First-principles data

We ran EAM (force field) on Ti5Co7 (P-3m1) and found that its volume is 13.7 Å³ per atom.